Simulation summary

Ga4Al3InN8 in R-3m by DFT (PBE) -> energy of mixing from GaInN2 and GaAlN2 in the R-3m structure 64.52 meV/atom